Task: estimate the DFT-r2SCAN result for monoclinic Eu2Zn(BO3)2 (C2/m, #12).
Answer: site moments (Eu) 6.78 μB

Task: estimate the DFT-r2SCAN result for tetragonal Mg2Ir2Zn (P4/mbm, #127).
Answer: site moments (Ir) 0.25 μB